First-principles data

Task: estimate the r2SCAN result for H in an interstitial position (H_i) in Pt2USi [Pnma].
Answer: H binding energy (one added atom) -0.30 eV, effective volume of one added hydrogen atom 3.3 Å³ and ΔM_tot of the cell on adding one H atom 0.05 Bohr magnetons

Q: What does PBEsol give for interstitial H in TbNi4Cu [Cmmm] (remark: 4f moments left out)?
A: The H binding energy (one added atom) is 0.31 eV, the effective volume of one added hydrogen atom is 2.5 Å³ and the ΔM_tot of the cell on adding one H atom is 0.00 Bohr magnetons.

Task: estimate the r2SCAN result for interstitial H in ZnZr6N4 [Cmcm].
Answer: H binding energy (one added atom) 0.65 eV, effective volume of one added hydrogen atom 1.1 Å³ and ΔM_tot of the cell on adding one H atom 0.00 Bohr magnetons

Task: estimate the r2SCAN result for interstitial H in GdH2 [Fm-3m].
Answer: H binding energy (one added atom) 0.39 eV, effective volume of one added hydrogen atom 1.8 Å³ and ΔM_tot of the cell on adding one H atom 0.00 Bohr magnetons

Q: What does r2SCAN give for H in an interstitial position (H_i) in Ti8GaN4 [I4/m]?
A: The H binding energy (one added atom) is 0.36 eV, the effective volume of one added hydrogen atom is 0.1 Å³ and the ΔM_tot of the cell on adding one H atom is 0.00 Bohr magnetons.

Task: estimate the r2SCAN result for interstitial H in ScNi4P2 [P42/mnm].
Answer: H binding energy (one added atom) -0.29 eV, effective volume of one added hydrogen atom 4.0 Å³ and ΔM_tot of the cell on adding one H atom 0.00 Bohr magnetons

Task: estimate the r2SCAN+rVV10 result for H in an interstitial position (H_i) in Cd3Se2S [Cc] (remark: sensitive to the k-mesh, may include the filling of a band).
Answer: H binding energy (one added atom) -1.61 eV

Q: What does r2SCAN give for H in an interstitial position (H_i) in Cu4ZrGdSi4 [P4/mmm]?
A: The H binding energy (one added atom) is -0.91 eV, the effective volume of one added hydrogen atom is 2.0 Å³ and the ΔM_tot of the cell on adding one H atom is 0.00 Bohr magnetons.

Q: What does r2SCAN give for H in an interstitial position (H_i) in InPtLi2 [F-43m]?
A: The H binding energy (one added atom) is -0.25 eV, the effective volume of one added hydrogen atom is 2.9 Å³ and the ΔM_tot of the cell on adding one H atom is 0.00 Bohr magnetons.

Task: estimate the r2SCAN result for H in an interstitial position (H_i) in Zr2Y2N3 [C2/m].
Answer: H binding energy (one added atom) 0.92 eV, effective volume of one added hydrogen atom 0.5 Å³ and ΔM_tot of the cell on adding one H atom 0.00 Bohr magnetons

Q: What does r2SCAN give for H in an interstitial position (H_i) in dihafnium selenide [P6_3/mmc]?
A: The H binding energy (one added atom) is 0.36 eV, the effective volume of one added hydrogen atom is 0.7 Å³ and the ΔM_tot of the cell on adding one H atom is 0.00 Bohr magnetons.

Task: estimate the r2SCAN result for H in an interstitial position (H_i) in SnInCa2 [Amm2].
Answer: H binding energy (one added atom) 0.11 eV, effective volume of one added hydrogen atom 0.6 Å³ and ΔM_tot of the cell on adding one H atom 0.00 Bohr magnetons

Task: estimate the r2SCAN result for H in an interstitial position (H_i) in Cu5Mg [R32].
Answer: H binding energy (one added atom) -0.33 eV, effective volume of one added hydrogen atom 2.7 Å³ and ΔM_tot of the cell on adding one H atom 0.00 Bohr magnetons

Q: What does r2SCAN give for H in an interstitial position (H_i) in ordered NiGe0.25Si0.75 [P2_1/m]?
A: The H binding energy (one added atom) is -0.95 eV, the effective volume of one added hydrogen atom is 3.4 Å³ and the ΔM_tot of the cell on adding one H atom is 0.00 Bohr magnetons.

Task: estimate the r2SCAN result for H in an interstitial position (H_i) in gadolinium tritelluride [Cmcm].
Answer: H binding energy (one added atom) -0.79 eV, effective volume of one added hydrogen atom 8.6 Å³ and ΔM_tot of the cell on adding one H atom 0.00 Bohr magnetons

Q: What does r2SCAN give for H in an interstitial position (H_i) in Ti4C3N [Pm-3m]?
A: The H binding energy (one added atom) is -1.35 eV, the effective volume of one added hydrogen atom is 2.7 Å³ and the ΔM_tot of the cell on adding one H atom is 0.00 Bohr magnetons.